DFT results

Q: What does ωB97M-V/SMD//B3LYP-D4 with no outer waters give for aqueous-phase [MgCl(OH)(H2O)4] (singlet octahedral complex)?
A: The Wiberg bond order from Mg to Cl is 0.14, the Wiberg bond order from Mg to hydroxide is 0.14 and the Wiberg bond order from Mg to water is 0.08.